Simulation summary

[PBE+D3(BJ)] ordered GaTe0.25Se0.75 (space group P3m1), +1% uniaxial strain along [0001]: lowest optical phonon at the zone centre (negative if imaginary) = 21.31 cm⁻¹
[GGA-PBE] Ta4Al3Ru (space group Im-3m): lowest optical phonon at the zone centre (negative if imaginary) = -105.5 cm⁻¹
[r2SCAN meta-GGA] YLu3Ni4Sb4 (space group P-43m), at 3 GPa: lowest optical phonon at the zone centre (negative if imaginary) = 88.50 cm⁻¹
[GGA-PBEsol] 4H-Ge, +1.12% shear strain between [1-100] and [0001]: lowest optical phonon at the zone centre (negative if imaginary) = 46.82 cm⁻¹
[PET-OMat-S (machine-learned potential)] Pb2CGe (space group R3m): lowest optical phonon at the zone centre (negative if imaginary) = 39.68 cm⁻¹
[GGA-PBE] SrTiO3 (space group Amm2), +1% biaxial strain in the (010) plane: lowest optical phonon at the zone centre (negative if imaginary) = -114.5 cm⁻¹, mean electronic relative permittivity = 5.843, long-wavelength refractive index (mean over directions) = 2.417 [experiment: unstrained SrTiO3 (Pm-3m): electronic permittivity 6.2 (square of refractive index); unstrained SrTiO3 (cubic, Pm-3m): refractive index 2.41 (mean index)]
[PET-OMat-S (machine-learned potential)] Na4PtPd (space group R-3m): lowest optical phonon at the zone centre (negative if imaginary) = 35.94 cm⁻¹
[MACE-MPA-0 (machine-learned potential)] ScPb2TaO6 (space group Amm2), -1% uniaxial strain along [001]: lowest optical phonon at the zone centre (negative if imaginary) = 36.64 cm⁻¹
[GGA-PBEsol] hexagonal diamond Sn (space group P63/mmc), -2% biaxial strain in the (11-20) plane: lowest optical phonon at the zone centre (negative if imaginary) = 20.87 cm⁻¹
[revPBE+D3(BJ)] ordered Cs0.5K0.5Cl (space group Cmcm): lowest optical phonon at the zone centre (negative if imaginary) = 27.31 cm⁻¹
[r2SCAN meta-GGA] antifluorite Rb2S (space group Fm-3m): lowest optical phonon at the zone centre (negative if imaginary) = 82.10 cm⁻¹
[GGA-PBEsol] YInAl2O6 (space group R32): lowest optical phonon at the zone centre (negative if imaginary) = -99.03 cm⁻¹, mean electronic relative permittivity = 4.478